(11-20) rhombohedral Pd3Ge4 surface [R-3m], 9.8 Å thick layer
functional: vdW-DF3-opt1
remark: doubtful: it includes the strain energy of another functional's geometry
surface energy σ: 1.09 J/m²

(110) orthorhombic Ag2GeSbS4 surface [Pmn21], 10.3 Å thick layer
functional: r2SCAN+D3(BJ)-ATM
surface energy σ: 0.11 J/m²

(100) tetragonal platinum monoboride surface [I4/mmm], 9.5 Å thick layer
functional: TM
remark: doubtful: it includes the strain energy of another functional's geometry
surface energy σ: 2.31 J/m²

(100) tetragonal CaRh2GaSi surface [I4mm], 4.1 Å thick layer
functional: SevenNet-l3i5 (machine-learned potential)
surface energy σ: 1.34 J/m²

(100) orthorhombic ordered Rb0.5Li0.5Cl surface [Cmcm], 6.1 Å thick layer
functional: r2SCAN+D4+SOC
remark: doubtful: it includes the strain energy of another functional's geometry
surface energy σ: 0.32 J/m²

(11-20) rhombohedral BaNi2Ge surface [R-3m], 4.1 Å thick layer
functional: MACE-MPA-0 (machine-learned potential)
surface energy σ: 0.89 J/m²

(001) orthorhombic OsGa2 surface [Fddd], 4.3 Å thick layer
functional: DFT-PBEsol
surface energy σ: 1.95 J/m²

HfZrCSb [P-3m1], (11-20) surface, 5.1 Å film
functional: HSE12s
remark: doubtful: it includes the strain energy of another functional's geometry
surface energy σ: 1.87 J/m²

(110) orthorhombic Sr3Pd2As3 surface [Cmcm], 8.1 Å thick layer
functional: r2SCAN+rVV10
remark: doubtful: it includes the strain energy of another functional's geometry
surface energy σ: 1.13 J/m²

(11-20) rhombohedral WTi2VC4 surface [R3m], 4.5 Å thick layer
functional: DFT-r2SCAN
surface energy σ: 3.46 J/m²

Mo2RhNi [Pmmm], (110) surface, 6.6 Å film
functional: HISS
remark: doubtful: it includes the strain energy of another functional's geometry
surface energy σ: 2.88 J/m²

(100) monoclinic TaNi4Ga surface [C2/m], 4.2 Å thick layer
functional: r2SCAN+rVV10
surface energy σ: 2.26 J/m²